Calculations on an N dangling bond back-bonded to two Si with F added, near the interface of Si3N4 with the polar faces of GaN (2.7 Å into amorphous Si3N4 from interface 1 (Ga face, (0001), of GaN)) with DFT-r2SCAN (remark: one site in one model; the site was built around H, so may be tight; a lower structure may be missing; the passivant doesn't stay bonded at the defect; the defect moves or rebonds away from this site; not checked against measurements) yield a binding energy (positive if bound) relative to interstitial F 4.7 Å into the amorphous Si3N4 (Fermi level at mid-gap of GaN) of -0.75 eV and a binding energy (positive if bound) relative to interstitial F 4.7 Å into the amorphous Si3N4 (Fermi level at the CBM of GaN) of -0.99 eV.